Q: What does HSE12s give for Co6SiGe in Fm-3m?
A: The density of states within about 0.4 eV of the Fermi level is 0.242 states/eV per atom, the spin polarisation near the Fermi level is 13.34 %, the largest spin moment on one atom is 1.791 μB and the energy of mixing from Co3Ge and Co3Si in the Pm-3m structure is 7.475 meV/atom.

Task: estimate the PBEsol result for Cu3In2GaO6 in C2/m.
Answer: lowest optical phonon at the zone centre (negative if imaginary) 56.26 cm⁻¹

Q: What does SCAN+rVV10 give for SrSnPbTe3 in Imm2?
A: The hole mass (harmonic mean over directions) is 0.173 m_e.

Task: estimate the r²SCAN result for RbLaSeTe in R3m (with the lattice vectors of CsLaSeTe).
Answer: calculated smallest direct gap 2.584 eV